Ga3BP4 in R3m was studied in DFT-HSE06, where its calculated smallest direct gap equals 1.579 eV.
Rb2PoCl6 in I4/m was studied in DFT-HSE06, where its calculated smallest direct gap equals 4.504 eV.